Calculated properties

- Ag₃Pt₅ (space group No. 65): LAK (remark: doubtful: it includes the strain energy of another functional's geometry) formation energy 0.03 eV per atom
- Ga₅HfMg₂ (space group No. 139): GGA-PBEsol formation energy -0.24 eV per atom
- RhNi4 (space group I4/mmm): r2SCAN+rVV10 (remark: doubtful: it includes the strain energy of another functional's geometry) formation energy 0.03 eV per atom
- ordered CuAl₀.₅Ga₀.₅O₂ (space group No. 44): WC (remark: doubtful: it includes the strain energy of another functional's geometry) formation energy -1.75 eV per atom
- BiGeNaTe₃ (space group No. 156): OFR2 (remark: doubtful: it includes the strain energy of another functional's geometry) formation energy -0.39 eV per atom
- ordered Pb₄MgTe₀.₅S₂.₅Se₂ (space group No. 38): PET-OMat-S (machine-learned potential) formation energy -0.62 eV per atom
- MgCdZn2O4 (space group I-4m2): MACE-MPA-0 (machine-learned potential) formation energy -1.65 eV per atom
- Sc3SeTeS (space group C2/c): GGA-PBEsol formation energy -1.58 eV per atom
- HfN₂W (space group No. 174): LDA (remark: doubtful: it includes the strain energy of another functional's geometry) formation energy -1.42 eV per atom
- VTe3 (space group P21/m), sheet, 1 layer: optPBE-vdW formation energy -0.10 eV per atom
- U2Pt2Sn (space group P4/mbm): rVV10 formation energy -0.66 eV per atom
- CoFe₅Ni₅Pt (space group No. 8): r²SCAN (remark: doubtful: it includes the strain energy of another functional's geometry) formation energy -0.10 eV per atom
- AuCuSi (space group No. 216): SevenNet-0 (machine-learned potential) formation energy -0.06 eV per atom
- Ge₂Pd₇Sc (space group No. 139): GGA-PBEsol formation energy -0.66 eV per atom
- Ca4AlSn3 (space group I4/mcm): r2SCAN+SOC (remark: doubtful: it includes the strain energy of another functional's geometry) formation energy -0.66 eV per atom
- Hf2TaWSi2 (space group Pmn21): GGA-PBEsol formation energy -0.74 eV per atom